PBE predicts that the (100) surface of In2Ga3As5 (I-4m2) (8.2 Å film) has a theoretical lowest direct bandgap of 1.111 eV. Measurements on Ga0.6In0.4As (alloy, F-43m) find a band gap of 0.9 eV (polycrystal, direct, n-type, extrapolated to 0 K, optical absorption).

PBE gives a (001)-cut slab of scandium monoselenide (ScSe) (~8 Å thick, outermost Sc replaced by Pb) a D(E) averaged from about 0.2 eV below to about 0.2 eV above EF of 0.521 states/eV per atom.

PBEsol predicts that the (001) facet of chromium monoboride (CrB) (#63) (8.7 Å thin film) has a surface energy of 4.3 J/m2.

r²SCAN predicts that ordered Hf0.5Ti0.5Si (#31) has a lattice parameter a of 3.700 Å, a b-axis lattice constant of 6.686 Å and a c-axis lattice parameter of 5.124 Å.

PBE gives the (001) facet of HfNbO4 (#88) (10.4 Å thin film) a D(E) averaged from about 0.2 eV below to about 0.2 eV above EF of 0.582 states/eV per atom.

PBE+D3(BJ) gives the (0001) facet of indium(III) sulfide (In2S3) (#167) (5.9 Å thin film) a conduction band minimum below the vacuum level of 4.6 eV.

PBE predicts that the (10-10) facet of CV2 (#164) (5.0 Å thin film) has a D(E) averaged from about 0.2 eV below to about 0.2 eV above EF of 1.269 states/eV per atom.

HSE06 gives the (100) surface of GeSi5 (Imm2) (7.8 Å film, hydrogen-capped) (remark: doubtful: the k-mesh, or the interpolation on it, may be too coarse) a conduction band minimum below the vacuum level of 3.2 eV.

LDA predicts that the point defect Si_{Ga} (site 4 of 4) in ordered GaTe0.75S0.25 (#1) (1-in-16 replacement) (remark: doubtful: it includes the strain energy of another functional's geometry) has a ΔE_sub of 1.3 eV.

LAK gives the (11-20) surface of CdZnSeTe (P3m1) (6.4 Å film) (remark: doubtful: it includes the strain energy of another functional's geometry) a surface energy of 0.2 J/m2.

PBEsol gives the (100) surface of RuVO4 (Cmmm) (13.0 Å film) a surface energy of 1.1 J/m2.

SCAN predicts that the point defect W_{Ta} in TaPbSe2 (#187) (dopant: W, 25%) has a D(E) averaged from about 0.4 eV below to about 0.4 eV above EF of 0.236 states/eV per atom.